Task: estimate the DFT (r2SCAN) result for Ir3Si4 (#12).
Answer: mean distance between the Ir site and its first-shell neighbors 2.626 Å

Q: What does DFT (r2SCAN) give for Rh2Ir4In7Sn (#6)?
A: The formation enthalpy is -0.2 eV/atom.

Q: What does DFT (LDA) give for CoNiCu2 (P-6m2)?
A: The mean density of states in a window of roughly ±0.2 eV centred on EF is 0.972 states/eV per atom, the near-EF spin polarization is -49.39 % and the maximum local spin moment is 1.618 Bohr magnetons.

Q: What does PBEsol+SOC give for Hf4Fe3Co (#123)?
A: The mean density of states in a window of roughly ±0.2 eV centred on EF is 0.650 states/eV per atom, the maximum local spin moment is 0.338 Bohr magnetons and the maximum absolute local orbital moment is 0.020 Bohr magnetons.